First-principles data

r²SCAN with a full core hole run on a-Ga-Zn-O (cation ratio Ga:Zn = 2:1), O atom (neighbours Ga at 1.80 Å (which has 4 O), Ga at 1.90 Å (6 O), Zn at 1.99 Å (4 O)), defect-free, quenched sample 2, 1 eV broadening, energy scale calibrated to ZnO's measured peak (remark: not checked against measurements; a learned potential made the glass) finished: O K-edge absorption intensity at the top of peak 1 of 2 (as a cross section) = 1.27 Mb, peak absorption cross section at the oxygen K edge (2nd peak out of 2) = 0.80 Mb
r²SCAN with a full core hole run on a-In-Zn-O (cation ratio In:Zn = 1:2), O atom (neighbours Zn at 1.87 Å (which has 3 O), Zn at 1.99 Å (4 O), Zn at 2.00 Å (4 O), Zn at 2.03 Å (4 O); 2.8 Å from the defect) at an O vacancy (charge +2; the missing O was bonded to 1 In and 3 Zn; nearest metals Zn at 1.6 Å, Zn at 2.2 Å, Zn at 2.2 Å, In at 3.2 Å and In at 3.3 Å), 1 eV broadening, energy scale calibrated to ZnO's measured peak (remark: not checked against measurements; a learned potential made the glass; includes a lasting rearrangement of the glass) finished: O K-edge absorption intensity at the top of peak 1 of 4 (as a cross section) = 1.09 Mb, peak absorption cross section at the oxygen K edge (2nd peak out of 4) = 0.95 Mb, O K-edge absorption cross section at the 3rd of 4 peaks = 0.47 Mb, peak absorption cross section σ_peak at the oxygen K edge (4th peak out of 4) = 0.45 Mb
LAK with a full core hole on r²SCAN geometries run on a-In-Ga-O (cation ratio In:Ga = 1:5), O atom (neighbours Ga at 1.85 Å (which has 5 O), In at 2.04 Å (6 O), In at 2.24 Å (6 O)), defect-free, quenched sample 2, 1 eV broadening, energy scale calibrated to ZnO's measured peak (remark: not checked against measurements; a learned potential made the glass) finished: O K-edge absorption intensity at the top of peak 1 of 4 (as a cross section) = 0.99 Mb, peak absorption cross section at the oxygen K edge (2nd peak out of 4) = 0.83 Mb, O K-edge absorption cross section at the 3rd of 4 peaks = 0.75 Mb, peak absorption cross section σ_peak at the oxygen K edge (4th peak out of 4) = 0.35 Mb
r²SCAN with half a core hole run on a-Ga-Zn-O (cation ratio Ga:Zn = 1:1), O atom (neighbours Ga at 1.90 Å (which has 4 O), Zn at 2.01 Å (4 O), Zn at 2.06 Å (4 O), Zn at 2.12 Å (4 O)), defect-free, quenched sample 8, 1 eV broadening, energy scale calibrated to ZnO's measured peak (remark: not checked against measurements; a learned potential made the glass) finished: O K-edge absorption intensity at the top of peak 1 of 2 (as a cross section) = 1.64 Mb, peak absorption cross section at the oxygen K edge (2nd peak out of 2) = 1.03 Mb
r²SCAN with a full core hole run on amorphous 3:2:1 indium-gallium-zinc oxide, O atom (neighbours Ga at 1.84 Å (which has 5 O), In at 2.03 Å (5 O), In at 2.15 Å (6 O)), defect-free, quenched sample 4, 1 eV broadening, energy scale calibrated to ZnO's measured peak (remark: not checked against measurements; a learned potential made the glass) finished: O K-edge absorption intensity at the top of peak 1 of 2 (as a cross section) = 0.81 Mb, peak absorption cross section at the oxygen K edge (2nd peak out of 2) = 1.19 Mb
r²SCAN with a full core hole run on a-Ga-Zn-O (cation ratio Ga:Zn = 1:5), O atom (neighbours Ga at 1.80 Å (which has 4 O), Ga at 1.82 Å (4 O), Zn at 1.96 Å (4 O)), defect-free, quenched sample 1, 1 eV broadening, energy scale calibrated to ZnO's measured peak (remark: not checked against measurements; a learned potential made the glass) finished: maximum cross section σ_max of the sole O K-edge absorption peak = 1.23 Mb
r²SCAN with a full core hole run on amorphous In-Ga oxide (In:Ga = 2:1), O atom (neighbours In at 2.10 Å (which has 6 O), In at 2.12 Å (5 O), In at 2.21 Å (6 O), Ga at 2.29 Å (5 O)), defect-free, quenched sample 5, 1 eV broadening, energy scale calibrated to ZnO's measured peak (remark: not checked against measurements; a learned potential made the glass) finished: O K-edge absorption intensity at the top of peak 1 of 4 (as a cross section) = 1.17 Mb, peak absorption cross section at the oxygen K edge (2nd peak out of 4) = 0.66 Mb, O K-edge absorption cross section at the 3rd of 4 peaks = 0.73 Mb, peak absorption cross section σ_peak at the oxygen K edge (4th peak out of 4) = 0.56 Mb
LAK with a full core hole on r²SCAN geometries run on amorphous 1:2:1 indium-gallium-zinc oxide, O atom (neighbours Ga at 1.88 Å (which has 4 O), Zn at 1.98 Å (4 O), Zn at 2.04 Å (4 O), In at 2.48 Å (6 O)), defect-free, quenched sample 6, 1 eV broadening, energy scale calibrated to ZnO's measured peak (remark: not checked against measurements; a learned potential made the glass) finished: O K-edge absorption intensity at the top of peak 1 of 2 (as a cross section) = 1.42 Mb, peak absorption cross section at the oxygen K edge (2nd peak out of 2) = 0.60 Mb